First-principles data

We ran r2SCAN+rVV10 on NaZr2B5 (space group R-3m) and found that its net spin moment is 0.0 μB/atom.
We ran r²SCAN on PbHf7O15 (space group P2_1, No. 4) and found that its net spin moment is 0.0 μB/atom.
When Ba12MoSn2SbP12 (space group P1, No. 1) is calculated with r2SCAN+rVV10, the net spin moment is 0.0 μB/atom.
We ran r²SCAN on CdZn15 (space group P-6m2, No. 187) and found that its net spin moment is 0.0 μB/atom.
We ran r²SCAN on Lu3Al3Ti2O12 (space group Ia-3d, No. 230) (remark: the magnetic order is undecided) and found that its net spin moment is 0.0 μB/atom.
We ran r2SCAN+U on AuWSbO6 (space group C222_1, No. 20) and found that its net spin moment is 0.0 μB/atom.
We ran r²SCAN on Lu2OsAl3 (space group R-3m, No. 166) and found that its net spin moment is 0.0 μB/atom.
We ran r²SCAN on YPtIn2 (space group Cmcm, No. 63) and found that its net spin moment is 0.0 μB/atom.